Calculations on a slab model of the antipolar orthorhombic Pbca ZrO2 (001) surface (free-standing, 6 cation layers) (Miller indices based on a 10.1 × 5.3 × 5.1 Å unit cell, unpassivated, 1 Sr_Zr + 1 V_O per 53 Å² cell, Sr in the surface cation layer) with one-shot HSE06 on r2SCAN+rVV10 orbitals and geometries (remark: not checked against measurements) yield an E_sol vs. SrO (rock salt, consumed) and ZrO2 (monoclinic, released) of -1.140 eV per Sr.